Calculations on a sheet of trigonal ScAgP2Se6 (P-31c) (1 layer) with TASK yield an ionization energy of 5.93 eV. With DFT (PBEsol), we obtain for a Cu substitutional on Co in orthorhombic CrIrCo2 (Cmcm) (1 in 16) a spin polarisation near the Fermi level of -3.33 %. With DFT (LDA), we obtain for TaV4Pd (Cmmm) (remark: doubtful: it includes the strain energy of another functional's geometry) an energy of mixing from V5Pd and Ta5Pd in the Cmmm structure of 22.89 meV/atom. With SG4, we obtain for orthorhombic BeCd2O3 (Cmc21) (remark: doubtful) a hole mass (harmonic mean over directions) of 1.377 m_e. Calculations on a Si substitutional on N in hexagonal Sr2H3NO6 (P-62m) (25% Si) with mBEEF yield a net spin moment of the cell of 1 μB and a largest spin moment on one atom of 0.093 μB. Calculations on cubic ordered Mg2Si0.25Ge0.75 (Pm-3m) with PET-OMat-S (machine-learned potential) yield a formation energy of -0.24 eV per atom. With DFT (PBEsol), we obtain for the (010) surface of PtPd2Cu (Cmcm) (7.7 Å film) (remark: doubtful) a density of states within about 0.2 eV of the Fermi level of 1.439 states/eV per atom. Calculations on neutral O in an interstitial position in monoclinic ordered InAs0.4Sb0.6 (Cm) (30-atom cell, from the pure elements) with DFT (LDA) (remark: doubtful: it includes the strain energy of another functional's geometry) yield a formation energy of -1.22 eV. With HSEsol, we obtain for neutral interstitial Mn in monoclinic cesium tetrachloromanganate(II) (C2/m) (28-atom cell) (remark: doubtful) a calculated widest gap near the Fermi level of 1.434 eV. Calculations on the (010) monoclinic Ag2CdSiS3Te surface (Cm) (7.9 Å film) with DFT (r2SCAN) yield a surface energy of 0.35 J/m². With DFT (PBEsol), we obtain for monoclinic YInSe3 (P21/m) a volume of 29.3 Å³ per atom. Calculations on the (100) tetragonal In5PAs2Sb2 surface (I-4m2) (8.8 Å film) with TM (remark: doubtful: it includes the strain energy of another functional's geometry) yield a surface energy of 0.50 J/m².